Simulation summary

K3IBrCl (space group #11); r2SCAN+rVV10; average QTAIM charge of K: 0.84 e; average QTAIM charge of I: -0.82 e; average QTAIM charge of Br: -0.84 e; average QTAIM charge of Cl: -0.85 e